First-principles data

Calculations on interstitial H in amorphous In-Ga-Zn oxide (In:Ga:Zn = 1:2:1) (171-atom sample no. 3) with DFT-HSE06 (remark: a learned potential made the glass; the activation energy is too high, to judge by measurements) yield an Em (long-range, from the deepest site), q = +1 of 1.28 eV.

Calculations on an O atom (bonded to 3 In and 1 Ga; 3.33 Å from the defect) at an O vacancy (charge 0; the missing O was bonded to 3 In and 1 Zn; nearest metals In at 1.7 Å, Zn at 1.8 Å, In at 2.1 Å, In at 2.6 Å and Zn at 3.5 Å) in amorphous In-Ga-Zn oxide (In:Ga:Zn = 2:1:2) with DFT-r2SCAN (remark: not checked against measurements; a learned potential made the glass; with the core hole its sign may differ) yield an initial-state chemical shift of the O 1s binding energy from its mean in the defect-free film of 0.33 eV and an O 1s binding energy shift in the initial-state approximation, relative to the same atom without the defect of 0.19 eV.

With r2SCAN+rVV10//rev-vdW-DF2, we obtain for the reaction 1/2 [ScI3]2(g) + 5/2 SiH3CH3(g) → ScSi(s) + 3/2 SiI2(g) + 5/2 H2(g) + 5/2 CH4(g) (remark: this method missed its lab check, putting depositions too far uphill) an electronic reaction energy ΔEr of 2.96 eV, a reaction free energy at 200 °C with each gas at 1 bar of 0.98 eV, a reaction free energy at 300 °C with each gas at 1 bar of 0.58 eV and a reaction free energy at 400 °C with each gas at 1 bar of 0.18 eV.

Calculations on anatase TiO2 with 1 B for Ti and 1 Ta for Ti in 16 formula units (lowest arrangement found, stress-free, space group P1) with r2SCAN+rVV10 (remark: not checked against measurements) yield an average bond length at the Ti sites of 1.943 Å, an ECoN(Ti) of 5.9, an average bond length at the Ta sites of 1.956 Å, an ECoN(Ta) of 5.6, an average bond length at the B sites of 1.379 Å and an ECoN(B) of 3.

Calculations on Nb on W's site next to P on Se's site in 2H-WSe2 (P63/mmc) (2H polytype, at the measured lattice, charge 0, Cs symmetry, local vibrational mode: the 3rd highest of 3, mainly a stretch of W-P) with DFT-HSE06 yield a vibrational frequency in the harmonic approximation of 364 1/cm.

With DFT-r2SCAN, we obtain for an Si₂=O• centre in place of the Si₂=N• dangling bond near the interface of Si3N4 on Si(001) (0.4 Å into the amorphous Si3N4 from interface 1) (remark: one site in one model; shallow levels aren't counted) a stable charge state throughout the Si band gap of 0.00 e.

With ωB97M-V//ωB97X-D3(BJ), we obtain for the gas-phase dissociation Mg(EtCp)(NH2)⁺ → Mg(EtCp) + NH2⁺ (remark: not checked against measurements) a ΔE_diss(0 K) of 6.77 eV.

Calculations on the aqueous cleavage of the Si-O bond of Si(CH3)2(OH)-OH (a cluster model of a low-k organosilicate) by OH⁻ (3 further explicit waters, etchant at 1 mol/L, associative path) with PBE0-D3(BJ)/SMD//B3LYP-D4 (remark: this method missed its lab check) yield a maximum Gibbs energy rise from the reactants or any minimum to a later transition state at 25 °C of 67.9 kJ mol⁻¹ and a base-10 logarithm of the per-bond Eyring rate in s⁻¹ at 25 °C and an etchant concentration of 1 mol L⁻¹ of 0.9.

With optB86b-vdW, we obtain for a bilayer of GaSe-type Ga2SSe (S-Ga-Ga-Se from the bottom) on HfS2 in AbC BccB stacking (sites lettered from the bottom, anions in capitals, strained to a common lattice) (remark: not checked against measurements; sensitive to the choice of valence shells) an energy relative to AbC AbbA stacking of 14.69 meV per unit cell and an interlayer separation measured between the facing planes of atoms of 3.121 Å.

Calculations on a Si monomer on bare ZrN(100) with rev-vdW-DF2 (remark: not checked against measurements; the program warned about an electronic state) yield an Eb of the adatom relative to the free atom (negative = bound) of -4.754 eV.

Calculations on a Pt substitutional on Ti in rutile titanium dioxide (P4_2/mnm) (net spin 1 μB at charge +1 and 0 μB at charge 0) with HISS (remark: depends on the cell's size; such values missed their lab check) yield a photon energy of vertical emission on electron capture at charge +1, if radiative of 2.05 eV and an optical ionization energy (vertical) for electron detrapping from charge 0 of 4.10 eV.

With r2SCAN molecular dynamics, we obtain for the recoil ejection of N from the surface of free monolayer of h-BN (kick along the outward normal to the N atom, which has 3 N-B bonds to the surface and is outermost, 4.06 nm² cell at 0 K, one trajectory after a recoil of 20.66 eV) a local moment μ_N (within atomic spheres, t = 40.11 fs) of 1.72 μ_B and a local moment μ_N (within atomic spheres, t = 51.81 fs) of 1.86 μ_B.

Calculations on an added F atom (bonded to 1 Si at 1.61 Å; 0.4 Å into the amorphous InGaZnO4 from the interface) at an O vacancy with added H and F (charge +2; 0.3 Å into the amorphous InGaZnO4 from the interface) in a stack of a-SiO2 on a-InGaZnO4 with DFT-HSE06 (remark: one small model of the interface; includes a wider rearrangement of the stack) yield a ground-state F partial charge from intrinsic atomic orbitals of -0.51 e.

Calculations on the SiH3Cl* → SiH3* + Cl* step on Si-terminated t-MoSi2(112) at a C6H6 precoverage of 1.8 nm⁻² (1.65 nm² cell) with harmonic transition-state theory on RPBE//rev-vdW-DF2 yield a log10 of the probability of reaction per impinging gas molecule at 300 °C, provided the layer does not block it of -12.4.

With DFT-HSE06, we obtain for P42/nmc tetragonal Hf0.5Zr0.5O2, Ho on 18.8% of cation sites, compensating O vacancies on 4.69% of O sites (stress-free, one quasi-random Hf13Zr13Ho6O61 cell) (remark: not checked against measurements; the tetragonal cell is distorted, and is tetragonal only on average; nearer to cubic than to tetragonal) a short lattice constant of the pseudocubic cell of 5.133 Å, a length of the middle pseudocubic axis of 5.142 Å and a largest pseudocubic lattice parameter of 5.143 Å.

With DFT-PBEsol, we obtain for the band of the C-O stretch of O bonded to C and Ru (one mode per cell) at the reacting site after the step CoCp(CO)2 → Co(C5H5)(CO)* + CO* on bare Ru(0001) (1.0 nm² cell) (remark: the product may have lower forms) a mean bond length ⟨r⟩ of the stretching bonds of 1.250 Å.